First-principles data

CoSn(BO3)2 (space group R-3), double counting: following, kelvin: 600 by PBEsol+DMFT at 600 K => magnetic-ion share of the DMFT DOS at the gap edge where that share is smaller (0 if gapless or if a wide band sets the gap) 5 %, DMFT lasting moment m averaged over the Co sites 2.9 μ_B
Br4Y3 (space group P21/m) by r2SCAN+rVV10 => ρ 4.62 g/cm^3, energy relative to the most stable decomposition products 14 meV atom⁻¹, cohesive energy 4.38 eV per atom
GeHILa2 (space group R3m) by PBE => net magnetic moment μ 0.0 μB/atom
ClLaSe (space group P-62m) by PBE => mean atomic volume 25 Å³/atom